First-principles data

RbBa2Cr2F11 (I4/mmm, #139) by r²SCAN+U shifted to the HSE06 gap → refractive index at 589 nm (across c) 1.50, refractive index at 589 nm (along c) 1.49
NaNi4(PO4)3 (Pnnm, #58) by r²SCAN+U shifted to the HSE06 gap → refractive index at 589 nm (along a) 1.73, refractive index at 589 nm (along b) 1.71, refractive index at 589 nm (along c) 1.72
Co2Cr3O12 (Pbcn, #60) by r²SCAN+U shifted to the HSE06 gap → refractive index at 589 nm (along a) 2.43, refractive index at 589 nm (along b) 2.77, refractive index at 589 nm (along c) 2.61
Tl3OAt (P6_3/mmc, #194) by r²SCAN+rVV10 shifted to the HSE06 gap → refractive index at 589 nm (across c) 3.69, refractive index at 589 nm (along c) 3.28
RbK3Cu2As2 (Pm, #6) by r²SCAN+rVV10 shifted to the HSE06 gap → refractive index at 589 nm (at 35° from a) 2.51, refractive index at 589 nm (at 51° from c) 2.97, refractive index at 589 nm (along b) 3.28
SrTiGe2O7 (C2, #5) by r²SCAN shifted to the HSE06 gap → refractive index at 589 nm (along b) 1.92, refractive index at 589 nm (at 15° from c) 1.93, refractive index at 589 nm (at 24° from a) 1.96
Cs2ReOCl5 (I4mm, #107) by r²SCAN+rVV10 shifted to the HSE06 gap → refractive index at 589 nm (across c) 1.83, refractive index at 589 nm (along c) 1.89
Ca4PbSn (P4/mmm, #123) by r²SCAN shifted to the HSE06 gap+SOC → refractive index at 589 nm (across c) 3.41, refractive index at 589 nm (along c) 3.37